First-principles data

Q: What does SevenNet-l3i5 (machine-learned potential) give for AgAl2Co (No. 123)?
A: The elastic constant C44 is 20.28 GPa, the Poisson's ratio (Hill average) is 0.381, the longitudinal speed of sound in a polycrystal is 5.159 km/s, the transverse speed of sound in a polycrystal is 2.265 km/s and the elastic Debye temperature is 315.5 K.

Task: estimate the PET-OMat-S (machine-learned potential) result for C2TaTi3 (No. 194).
Answer: elastic constant C44 33.97 GPa, Poisson's ratio (Hill average) 0.349, longitudinal speed of sound in a polycrystal 5.774 km/s, transverse speed of sound in a polycrystal 2.784 km/s and elastic Debye temperature 395.9 K

Task: estimate the PET-OMAD-S (machine-learned potential) result for PbHf2W2S6 (P4/mmm).
Answer: elastic constant C44 46.57 GPa

Task: estimate the rigid-ion Morse (force field) result for CaO6Sc2Zr (No. 146).
Answer: elastic constant C44 88.58 GPa, Poisson's ratio (Hill average) 0.303, longitudinal speed of sound in a polycrystal 8.236 km/s, transverse speed of sound in a polycrystal 4.379 km/s and elastic Debye temperature 625.6 K

Task: estimate the PET-OMAD-S (machine-learned potential) result for Al2PAs (P3m1).
Answer: elastic constant C44 31.17 GPa, Poisson's ratio (Hill average) 0.282, Vickers hardness (empirical estimate) 5.703 GPa, longitudinal speed of sound in a polycrystal 6.369 km/s, transverse speed of sound in a polycrystal 3.509 km/s and elastic Debye temperature 417.8 K

Task: estimate the PET-OMat-S (machine-learned potential) result for BiLu2Sb (No. 166).
Answer: elastic constant C44 42.89 GPa, Poisson's ratio (Hill average) 0.275, longitudinal speed of sound in a polycrystal 3.136 km/s, transverse speed of sound in a polycrystal 1.748 km/s and elastic Debye temperature 187.8 K

In the lab, CSi (phase not stated) shows a Poisson's ratio of 0.14 (ceramic grade CSi-3).
Task: estimate the SevenNet-l3i5 (machine-learned potential) result for CSi (No. 156).
Answer: elastic constant C44 16.21 GPa and Poisson's ratio (Hill average) 0.377

Task: estimate the PBEsol result for ZnGeN2 (P3m1) (on the lattice of ZnSiN2).
Answer: elastic constant C44 60.28 GPa, Poisson's ratio (Hill average) 0.350, longitudinal speed of sound in a polycrystal 7.349 km/s, transverse speed of sound in a polycrystal 3.528 km/s and elastic Debye temperature 540.2 K